Calculated properties

[HSE06] Mn3Sn, (10-10) film, about 9 Å thick: net moment = 2.7 μB per atom
[LDA] VMo, (001) film, about 12 Å thick ({100} on the underlying cubic axes), with Cr for the outermost Mo: net moment = 0.3 μB per atom
[LDA] YFe4Sn6, (001)-oriented film, about 9 Å thick (on the ordered crystal's own axes): net moment = 0.5 μB per atom
[r²SCAN] MnCr2O8 [P-3]: net moment = 0.3 μB per atom
[r²SCAN] TlCrOsO6(11-20) [P312, no. 149], 10.2 Å film: net moment = 0.2 μB per atom
[WC] CeAu4Zn2 [I4/mmm]: net moment = 0.0 μB per atom
[r2SCAN+rVV10] MoRu2Co(11-20) [P-6m2, no. 187], 6.7 Å film: net moment = 0.6 μB per atom
[HSE06] SmMnSi [P4/nmm, no. 129]: net moment = 3.3 μB per atom
[HSE06] Ca2AlCrF10 [P-1, no. 2]: net moment = 0.2 μB per atom
[HSE06] FePt2, (10-10) film, about 15 Å thick, with Os for the outermost Fe: net moment = 1.3 μB per atom
[HSE06] Ti5FeN6 [C2/m, no. 12] (remark: not the ground state): net moment = 0.4 μB per atom
[r²SCAN] Fe3Al2Si [P63/mmc, no. 194]: net moment = 0.9 μB per atom
[HISS] Fe4ZnGa [C2/m], (100) surface, 3.5 Å film: net moment = 2.1 μB per atom
[PBEsol] CoAl5(11-20) [P-3m1, no. 164], 8.4 Å film: net moment = 0.1 μB per atom
[r²SCAN] Cr3Co [Cmcm, no. 63] (remark: doubtful): net moment = 0.8 μB per atom
[HSE06] FeIr5(010) [Cm, no. 8], 5.4 Å film: net moment = 1.1 μB per atom
[LDA] MnAg7AuCu2 [Cm, no. 8]: net moment = 0.4 μB per atom
[r²SCAN] Ti5Fe4Rh [P4/mmm], (110) surface, 6.2 Å film (remark: doubtful): net moment = 0.3 μB per atom
[MS1] Sc4Co2Au, (0001) film, about 14 Å thick (on the ordered crystal's own axes), with Ti for the outermost Sc (remark: doubtful: the run may have ended in a false, metastable or unconverged electronic or spin state): net moment = 0.1 μB per atom
[r²SCAN] Cr5Mn, (100)-oriented film, about 13 Å thick ({100} on the underlying cubic axes), with Ti for the outermost Cr (remark: doubtful): net moment = 0.1 μB per atom
[PBEsol] PdMnNi3 [Imm2]: net moment = 1.1 μB per atom
[r²SCAN] WCo3(100) [Pmmn, no. 59], 4.0 Å film: net moment = 0.8 μB per atom
[r2SCAN+rVV10] chromium thiochloride [P3m1, no. 156], 2D form, 3 layers: net moment = 1.0 μB per atom
[r²SCAN] CoPd2 [I4/mmm, no. 139]: net moment = 0.9 μB per atom
[r²SCAN] Cr2CoB2(101) [P4/mbm, no. 127], 5.2 Å film: net moment = 1.0 μB per atom
[r²SCAN] NiWO4 [P2/c], (010) surface, 11.2 Å film (remark: not the ground state): net moment = 0.3 μB per atom
[optB88-vdW] NiMoO4 [Cmcm], (110) surface, 4.7 Å film: net moment = 0.3 μB per atom
[PBEsol] Co3Pt3Ni2 [Immm, no. 71]: net moment = 1.0 μB per atom
[r²SCAN] NpCu2Ge2(100) [I4/mmm, no. 139], 6.0 Å film: net moment = 0.9 μB per atom
[HISS] NiV2F12 [P-1, no. 2]: net moment = 0.1 μB per atom
[optB88-vdW] Ni3In [P63/mmc], (0001) surface, 10.4 Å film: net moment = 0.2 μB per atom
[HSE06] Cs2AgFeCl6 [Fm-3m], (110) surface, 14.3 Å film (remark: not the ground state): net moment = 0.5 μB per atom